{"compound": "Fe3CoAs8", "space_group": "P2/m, monoclinic", "method": "r²SCAN", "average QTAIM charge of Fe [e]": 0.34, "average QTAIM charge of Co [e]": 0.21, "average QTAIM charge of As [e]": -0.15}